[HSE06 on r2SCAN geometries] InGaZnO4 quenched into the amorphous state at 270 K ps⁻¹, Ga atom (bonded to 4 O; 3.48 Å from the defect) at interstitial H (charge +1; as a hydroxyl; nearest metals Ga at 2.3 Å, Zn at 2.5 Å, Zn at 2.7 Å, In at 2.8 Å and In at 3.5 Å) (remark: such values missed their lab check; a learned potential made the glass; includes a lasting rearrangement of the glass): quadrupole coupling C_Q of ⁷¹Ga = -16.7 MHz
[LAK on r2SCAN geometries] amorphous Ga-Zn oxide (Ga:Zn = 2:1), Ga atom (bonded to 4 O; 3.81 Å from the defect) at an O vacancy (charge 0; the missing O was bonded to 3 Ga; nearest metals Ga at 1.4 Å, Ga at 1.6 Å, Ga at 2.3 Å, Zn at 3.2 Å and Ga at 3.3 Å) (remark: such values missed their lab check; a learned potential made the glass): quadrupole coupling C_Q of ⁷¹Ga = -12.4 MHz
[HSE06 on r2SCAN geometries] amorphous In-Ga-Zn oxide (In:Ga:Zn = 1:2:1), Ga atom (bonded to 5 O; 3.52 Å from the defect) at interstitial H (charge +1; as a hydroxyl; nearest metals Ga at 2.5 Å, Ga at 2.5 Å, In at 2.6 Å, Ga at 2.9 Å and Ga at 3.3 Å) (remark: such values missed their lab check; a learned potential made the glass; the sign means little, as η is near 1): quadrupole coupling C_Q of ⁷¹Ga = -10.3 MHz
[LAK on r2SCAN geometries] In-Ga-O in the amorphous phase (In:Ga at. ratio 1:2), Ga atom (bonded to 5 O and 1 H; to 6 O without the defect; 1.83 Å from the defect) at an O vacancy holding two H (charge 0; as two H on metals; the missing O was bonded to 4 Ga; nearest metals Ga at 1.6 Å, Ga at 2.1 Å, Ga at 2.3 Å, Ga at 2.3 Å and Ga at 3.2 Å) (remark: such values missed their lab check; a learned potential made the glass): quadrupole coupling C_Q of ⁷¹Ga = -11.7 MHz
[LAK on r2SCAN geometries] a-InGaZnO (In:Ga:Zn = 1:3:2), Ga atom (bonded to 4 O at 1.81 to 1.89 Å) (the higher in coupling of 2 such), pristine structure from quench run 4 (remark: such values missed their lab check; a learned potential made the glass): quadrupole coupling C_Q of ⁷¹Ga = 19.2 MHz
[DFT (r2SCAN)] a-InGaZnO (In:Ga:Zn = 2:1:1), Ga atom (neighbours O at 1.83, 1.84 and 1.90 Å; H at 1.64 Å; nearest metal Zn at 2.84 Å; 1.64 Å from the defect) at an O vacancy holding two H (charge +2; as one H on metal and a hydroxyl; the missing O was bonded to 2 Ga and 1 Zn; nearest metals Ga at 1.8 Å, Ga at 1.9 Å, Zn at 2.1 Å, Ga at 2.5 Å and Ga at 3.7 Å) (remark: such values missed their lab check; a learned potential made the glass): quadrupole coupling C_Q of ⁷¹Ga = 19.1 MHz, field-gradient asymmetry η = 0.62
[LAK on r2SCAN geometries] a-InGaZnO (In:Ga:Zn = 1:1:2), Ga atom (bonded to 4 O; 3.74 Å from the defect) at interstitial H (charge -1; as H on metal; nearest metals Ga at 1.6 Å, Zn at 2.1 Å, Ga at 2.6 Å, Zn at 2.7 Å and Ga at 3.1 Å) (remark: such values missed their lab check; a learned potential made the glass; usually not the lowest form at this charge): quadrupole coupling C_Q of ⁷¹Ga = 14.0 MHz
[LAK on r2SCAN geometries] amorphous In-Ga-Zn oxide (In:Ga:Zn = 2:1:3), Ga atom (bonded to 5 O; 2.45 Å from the defect) at interstitial H (charge -1; as a hydroxyl; nearest metals Ga at 2.4 Å, Zn at 2.5 Å, Zn at 2.5 Å, In at 2.5 Å and Zn at 2.6 Å) (remark: such values missed their lab check; a learned potential made the glass; it may ionize in a larger cell; metals trap two of the electrons, and in HSE06 such forms are almost never as stable as charge +1; includes a lasting rearrangement of the glass): quadrupole coupling C_Q of ⁷¹Ga = -24.8 MHz
[LAK on r2SCAN geometries] glassy Ga2O3, Ga atom (bonded to 5 O at 1.92 to 2.06 Å), pristine structure from quench run 2 (remark: such values missed their lab check; a learned potential made the glass; the sign means little, as η is near 1): quadrupole coupling C_Q of ⁷¹Ga = 11.9 MHz
[DFT (r2SCAN)] a-InGaZnO (In:Ga:Zn = 2:3:1), Ga atom (neighbours O at 1.84, 2.00, 2.03 and 2.10 Å; H at 1.61 Å; nearest metal In at 3.08 Å; 1.61 Å from the defect) at an O vacancy holding one H (charge +1; as H on metal; the missing O was bonded to 1 In and 2 Ga; nearest metals Ga at 1.8 Å, In at 2.2 Å, Ga at 2.9 Å, Ga at 3.4 Å and Ga at 3.6 Å) (remark: such values missed their lab check; a learned potential made the glass; includes a lasting rearrangement of the glass): quadrupole coupling C_Q of ⁷¹Ga = -27.9 MHz, field-gradient asymmetry η = 0.38
[r2SCAN with semicore states] a-InGaZnO (In:Ga:Zn = 1:3:6), Ga atom (bonded to 4 O at 1.79 to 1.87 Å), pristine structure from quench run 3 (remark: such values missed their lab check; a learned potential made the glass): quadrupole coupling C_Q of ⁷¹Ga = -17.3 MHz
[LAK on r2SCAN geometries] a-InGaZnO (In:Ga:Zn = 2:2:1), Ga atom (bonded to 6 O; 3.62 Å from the defect) at interstitial H (charge +1; as a hydroxyl; nearest metals In at 2.5 Å, In at 2.7 Å, In at 2.7 Å, In at 2.7 Å and Zn at 2.7 Å) (remark: such values missed their lab check; a learned potential made the glass; includes a lasting rearrangement of the glass): quadrupole coupling C_Q of ⁷¹Ga = -9.4 MHz